Simulation summary

Calculations on an Er-for-Zr substitution in cubic ZrOS (space group P213, No. 198) (in the growth that favours it most) with r²SCAN with HSE06 band edges (remark: further charges may be stable) yield a formation energy with Fermi level in mid gap of 0.30 eV.